Calculated properties

## GaTaO4 (space group Cmmm), +2% uniaxial strain along [100]
r²SCAN results
d_max from Ta to its first coordination shell: 2.000 angstrom
⟨ε⊥⟩: -0.218 %

## Cr2 Mo1 Nb2 Ta1 (space group Cmmm)
r²SCAN results
d_max from Ta to its first coordination shell: 3.170 angstrom

## Pt1 Ta1 (space group Cmcm), +1.5% (010) biaxial strain
r²SCAN results
d_max from Ta to its first coordination shell: 2.844 angstrom
strain perpendicular to the (010) plane: -1.224 %

## Ta2Se3 (space group P21/m), +1.2% biaxial strain in the (100) plane
r²SCAN results
d_max from Ta to its first coordination shell: 3.128 angstrom
strain perpendicular to the (100) plane: -0.634 %

## Co4 Si4 Ta1 Zr1 (space group Cmmm), +1.6% (001) biaxial strain
r²SCAN results
d_max from Ta to its first coordination shell: 3.050 angstrom
strain perpendicular to the (001) plane: -0.821 %